cubic LiScRhSb (space group F-43m, #216) / DFT-LDA / mh* (harmonic average over directions) 0.390 mₑ
rhombohedral Pd3SnSe5 (space group R3, #146) / r2SCAN meta-GGA / atomic volume 20.5 Å³/atom
tetragonal Cs3RbN6Br2 (space group P4, #75), using the Cs3RbN6I2 cell parameters / HSE06 hybrid DFT / computed direct band gap 4.964 eV
cubic AgCaCoH6 (space group F-43m, #216) / LAK / computed direct band gap 2.850 eV
cubic InSnBi (space group F-43m, #216) / DFT-LDA / average DOS within approximately ±0.2 eV of the Fermi level 0.659 states/eV per atom / average vF 8.906 10⁵ m/s
SrPb2SnO (space group P4/mmm) / HSE06 hybrid DFT / modulus of rigidity (Hill average) 30.37 GPa / E_VRH 76.90 GPa / C11 98.52 GPa / C12 26.05 GPa / C13 31.63 GPa / C33 120.7 GPa
hexagonal ScRu3B2 (space group P6/mmm, #191), using the LuRu3B2 cell parameters / DFT (PBEsol) / average DOS within approximately ±0.2 eV of the Fermi level 0.622 states/eV per atom / unscreened plasma energy averaged over polarisation directions 4.468 eV / intraband plasma frequency ωp (E ∥ ab) 3.752 eV / free-carrier plasma energy in the c direction 5.633 eV / orientation-averaged ρλ product 11.26 10⁻¹⁶ Ω m² / ρ0λ within the basal plane 13.62 10⁻¹⁶ Ω m²
tetragonal AgAlSiSe4 (space group I-4, #82), -2% strain applied along the [001] axis / DFT (PBEsol) / strain energy 0.841 meV per atom / uniaxial stress (+ tensile, − compressive) -0.551 GPa
A15 Mo3Al (space group Pm-3n, #223) / DFT (PBEsol) / bulk modulus B0 240 GPa
Y3AlN4 (space group R3m) / HSE06 hybrid DFT / computed E_gap 2.58 eV
monoclinic CsRb2K2H5 (space group C2/m, #12) / r2SCAN meta-GGA (remark: doubtful) / CBM effective mass 0.55 mₑ
hexagonal titanium(II) sulfide (space group P-6m2, #187) / r2SCAN meta-GGA / ΔHf -1.68 eV atom⁻¹ [observed: TiS (P63/mmc): formation enthalpy = -63.4 kcal/mol (298 K)]
NaCl-type cesium fluoride, +1.6% strain applied along the [001] axis / r2SCAN meta-GGA / mh* (harmonic average over directions) 1.953 mₑ / strain energy 0.714 meV per atom / uniaxial stress (+ tensile, − compressive) 0.678 GPa
trigonal TaMoS3Te (space group P3m1, #156), (0001)-plane biaxial strain: -2% / rVV10 (remark: without LO-TO splitting) / highest Γ-point phonon frequency 426 cm^-1
Al4N3P (space group P-43m) / r2SCAN meta-GGA / minimum optical phonon frequency ω_min at the Γ point (imaginary modes negative) 254.8 cm^-1 / lattice thermal conductivity at 300 K, averaged over x, y and z 70.29 W/(m·K) / directionally averaged lattice thermal conductivity at 300 K without isotope scattering 70.30 W/(m·K)
rhombohedral SrCd3C4N8 (space group R-3m, #166) / DFT (PBEsol) / modulus of rigidity (Hill average) 21.28 GPa / E_VRH 59.02 GPa / C11 107.4 GPa / C12 53.20 GPa / C13 72.22 GPa / C33 229.2 GPa